First-principles data

With PBEsol, we obtain for ilmenite-type TiZnO3 (+0.75% uniaxial strain along [0001]) a volume of 10.3 Å3/atom.

Calculations on Al2Ti (space group P63/mmc) (on the lattice of ScAl2) with HSE06 yield a calculated energy band gap of 0.00 eV.

Calculations on Mo3TaTi2 (space group Cmm2) with r2SCAN+SOC yield an enthalpy of formation of -0.04 eV/atom.

Calculations on CuYP2 (space group I-4m2) with SevenNet-0 (machine-learned potential) yield an enthalpy of formation of -0.88 eV/atom.

Calculations on Al2PAs (space group R3m) (+1.5% biaxial strain in the (0001) plane) with PET-OMat-S+D3(BJ) (machine-learned potential) yield a volume of 21.9 Å3/atom.

With PBEsol+D3(BJ), we obtain for wurtzite AlN (+1% uniaxial strain along [0001]) an energy difference ΔE with respect to the unstrained lattice of 0.883 meV per atom and an axial stress under uniaxial loading (tensile positive) of 3.146 GPa.

With PBEsol, we obtain for Sc3PS2 (space group Immm) an enthalpy of formation of -1.92 eV/atom.

Calculations on AlW8B3 (space group P422) with HSE06 yield an enthalpy of formation of -0.10 eV/atom.